Computed values

When vacancy-mediated migration of Sc in Cu (copper) in Fm-3m (on Cu's site, paired with a vacancy of Cu) is calculated with r²SCAN (remark: not checked against measurements), the migration barrier (in all three dimensions) is 0.73 eV, the top of the highest hop in which the guest moves (above the lowest guest-vacancy pair) is 0.23 eV and the solute-vacancy binding energy (positive if they attract) is 0.28 eV.
When migration of the Au interstitial in NbC (niobium(IV) carbide) in Fm-3m is calculated with optB86b-vdW on r²SCAN geometries (remark: not checked against measurements), the migration barrier (in all three dimensions) is 3.91 eV, the solution energy at the highest saddle (against bulk Au) is 12.38 eV, the energy of the true interstitial above the lowest form, where it takes a host atom's site is 2.09 eV and the migration barrier as a true interstitial, never resting on a host atom's site is 1.81 eV.
We ran PBEsol on r²SCAN geometries on Zn migration by the interstitial mechanism in NbN in P-6m2 (remark: not checked against measurements) and found that its migration barrier (within the (001) plane) is 3.24 eV, its upper bound on the migration barrier (in all three dimensions) is 4.13 eV and its solution energy at the highest saddle (against bulk Zn) is 11.52 eV.
We ran PBEsol on r²SCAN geometries on vacancy-mediated migration of Mn in ZrC (zirconium monocarbide) in Fm-3m (on C's site, paired with a vacancy of C) (remark: not checked against measurements; a lower path may be missing; activation energies built on it missed their lab check) and found that its migration barrier (in all three dimensions) is 2.04 eV and its top of the highest hop in which the guest moves (above the lowest guest-vacancy pair) is 2.04 eV.
We ran RPBE on diffusion of the pair of substitutional P and a vacancy on Ti sites in bulk C54 TiSi2 (remark: not checked against measurements; the defect's lowest form includes an antisite, and might come apart; a path might leave an antisite behind) and found that its migration barrier is 2.27 eV.
We ran r²SCAN on vacancy-mediated migration of Na in NbB$_2$ (niobium diboride) in P6/mmm (on Nb's site, paired with a vacancy of Nb) (remark: not checked against measurements; the ideal crystal is unstable in this method; activation energies built on it missed their lab check) and found that its migration barrier (within the (001) plane) is 6.30 eV, its upper bound on the migration barrier (in all three dimensions) is 8.69 eV and its top of the highest hop in which the guest moves (above the lowest guest-vacancy pair) is 3.20 eV.
We ran PBEsol on r²SCAN geometries on vacancy-mediated migration of Os in MoC (molybdenum monocarbide) in P-6m2 (on C's site, paired with a vacancy of C) (remark: not checked against measurements; activation energies built on it missed their lab check) and found that its migration barrier (within the (001) plane) is 3.11 eV, its upper bound on the migration barrier (in all three dimensions) is 4.59 eV and its top of the highest hop in which the guest moves (above the lowest guest-vacancy pair) is 3.11 eV.
When diffusion of the pair of substitutional F and a vacancy on N sites along the Σ5 (310)[001] symmetric tilt grain boundary in rock-salt TiN is calculated with RPBE (remark: not checked against measurements), the migration barrier (along [001]) is 2.88 eV, the migration barrier (along [1-30]) is 2.39 eV, the migration barrier in the easiest direction minus the bulk's is -0.23 eV and the migration barrier in the easiest direction minus the bulk's, plus the segregation energy is -1.98 eV.